According to PBEsol, the (100) surface of BaVNiAs2 (I-4m2) (4.0 Å film) has an ionization energy of 4.3 eV.
According to vdW-DF3-opt2, the (001) face of Na2HgF4 (No. 12) (10.2 Å film) has an ionization energy of 6.7 eV.
At the r2SCAN level, a sheet of TiS2 shows an ionization energy of 6.1 eV.
At the r2SCAN level, the (001) face of Li2O (No. 136) (13.8 Å film) shows an ionization energy of 5.0 eV.
At the PBEsol+D3 level, the (100) surface of InGa2As2Sb (Imm2) (4.2 Å film) shows an ionization energy of 5.0 eV.
According to LDA, the (11-20) face of KLaS2 (No. 166) (10.6 Å film) has an ionization energy of 4.5 eV.
According to r2SCAN, the (110) surface of Ga2SiS (I-42d) (9.8 Å film) has an ionization energy of 5.4 eV.
At the r2SCAN level, the (010) face of SrSiO3 (No. 33) (22.5 Å film) shows an ionization energy of 5.7 eV.
According to HISS, the (11-20) face of ordered LiBa0.5Sr0.5Sb (No. 164) (12.1 Å film) has an ionization energy of 4.0 eV.
At the r2SCAN level, the (010) face of beta-UCdO4 (10.6 Å film) shows an ionization energy of 7.0 eV.
According to r2SCAN+rVV10, a sheet of SnGeSSe (P21/m) (1 layer) has an ionization energy of 4.9 eV.
According to r2SCAN, a (11-20) film of KNaGe2As2 (about 8 Å thick) has an ionization energy of 3.2 eV.